tetragonal MnMo3V4 [P4/mmm] was studied in r2SCAN, where its volume equals 13.7 Å³/atom.
Ni10HgAu [C2/m] (+4.5% shear strain between [010] and [100]) was studied in PBEsol, where its density of states within about 0.4 eV of the Fermi level equals 1.509 states/eV per atom, its spin polarisation near the Fermi level equals -55.19 %, its largest spin moment on one atom equals 0.563 μB, its energy relative to the unstrained cell equals 7.788 meV/atom and its shear stress equals 4.920 GPa.
Within LDA, monoclinic Ni2Ir2Ge3Si [Pm] is found to have a volume of 13.9 Å³/atom.
Within LDA, hexagonal AlB2As3 [P63mc] (using the AlB2P3 cell parameters) is found to have a calculated band gap of 0.00 eV.
rhombohedral Sn3Bi2Sb6 [R3m] (at 0.5 gigapascals) was studied in PBEsol, where its calculated band gap equals 0.00 eV.
Pb2ZnWO6 [Fm-3m] was studied in BLYP (remark: doubtful: it includes the strain energy of another functional's geometry), where its energy of formation equals -1.67 eV/atom.
Within r2SCAN, trigonal LiRbGeF6 [P312] is found to have an energy of formation of -2.99 eV/atom.
tetragonal AlSnMn2 [P4/mmm] was studied in PBEsol (remark: without LO-TO splitting), where its top optical phonon equals 306 cm-1.
trigonal Sn2In3Au4Sb [P3m1] was studied in SevenNet-l3i5 (machine-learned potential), where its elastic constant C44 equals 5.68 GPa, its Poisson's ratio (Hill average) equals 0.454, its longitudinal speed of sound in a polycrystal equals 2.692 km/s, its transverse speed of sound in a polycrystal equals 0.782 km/s and its elastic Debye temperature equals 90.95 K.
rhombohedral Rh3Te4 [R-3m] was studied in r²SCAN+rVV10, where its volume equals 22.8 Å³/atom.
Within TM, cubic perovskite NpBaO3 is found to have an energy of formation of -3.04 eV/atom.
Within HSE06+D3, monoclinic Mo2WS2Se4 [Cm] (-3.6% equibiaxial strain in (001), other strain components zero) is found to have a calculated smallest direct gap of 1.919 eV, an energy relative to the unstrained cell of 28.50 meV/atom and a mean in-plane stress, positive in tension of -7.107 GPa.
monoclinic ReTa4Te10 [Cm] (+1% biaxial strain parallel to (001)) was studied in optPBE-vdW, where its density of states within about 0.4 eV of the Fermi level equals 0.534 states/eV per atom.
Within CHGNet 0.3.0 (machine-learned potential), tetragonal SnPb2O4 [I4/mmm] (at 3 gigapascals) is found to have a volume of 15.2 Å³/atom.
tetragonal WGe2 [I4/mmm] (+1.2% biaxial strain parallel to (110)) was studied in HSE06, where its volume equals 15.2 Å³/atom.
Pt5Ni [P4/mmm] (spins alternating (001) planes) was studied in PBEsol, where its density of states within about 0.4 eV of the Fermi level equals 1.485 states/eV per atom and its largest spin moment on one atom equals 0.622 μB.
Within r²SCAN+SOC, monoclinic RuKO3 [P21/m] is found to have a density of states within about 0.2 eV of the Fermi level of 0.314 states/eV per atom, a largest spin moment on one atom of 0.630 μB and a largest orbital moment on one atom, in size of 0.023 μB.
Within HSE06, rhombohedral InAgSeTe [R3m] (+1.2% biaxial strain parallel to (0001)) is found to have a calculated band gap of 0.00 eV.
Within PBEsol, rhombohedral Tl2Ni3SeS [R3m] is found to have a volume of 17.1 Å³/atom.
Within PET-OMAD-S (machine-learned potential), hexagonal GaIn2Mg3Sr3 [P-62m] is found to have an energy of formation of -0.32 eV/atom.
Within PET-MAD-S 1.6 (machine-learned potential), rhombohedral Ga4CdP4Se [R3m] is found to have a bulk modulus of 71 GPa.
Within r2SCAN, triclinic Ti4HgMg3N8 [P1] is found to have an energy of formation of -1.28 eV/atom.
MoAsP [P2/c] (on the lattice of NbAsP) was studied in HSE06, where its calculated band gap equals 0.00 eV.
tetragonal AuCsBr3 perovskite (-0.8% biaxial strain parallel to (001)) was studied in HSE06@PBE, where its calculated smallest direct gap equals 0.985 eV. Experiment gives unstrained AuCsBr3 (distorted perovskite, I4/mmm) an optical gap of 1.6 eV (optical reflectivity).